{"formula": "Cu3 Ti5", "sg": "#123", "xc": "WC", "DOS near E_F (about ±0.2 eV) [states/eV per atom]": 0.839}
{"formula": "Cs2 F5 Mo1", "sg": "#123", "case": "+1.5% (001) biaxial strain", "xc": "r2SCAN+D3(BJ)-ATM", "remark": "not the ground state", "cell volume per atom [A^3/atom]": 23}
{"formula": "Ni1 P1 Se3", "sg": "#12", "case": "+1.2% (001) biaxial strain", "xc": "rVV10", "remark": "not the ground state", "cell volume per atom [A^3/atom]": 22}
{"formula": "Bi1 O6 Ra2 Sc1", "sg": "#225", "xc": "r2SCAN meta-GGA", "lowest ω_opt(Γ) (< 0 if imaginary) [cm⁻¹]": 90.72, "mean clamped-ion dielectric constant": 4.803, "n_avg (long-wavelength limit, mean over directions)": 2.192, "birefringence Δn (n_e − n_o)": 0.000}